First-principles data

With PBEsol, we obtain for the CoHfSi (100) surface in I4/mmm (3.7 Å thick film) a calculated band gap E$_g$ of 0.00 eV.
With HSE12s, we obtain for Mn2CoS5O in Cm a max. atomic spin moment m$_s$ of 3.590 Bohr magnetons.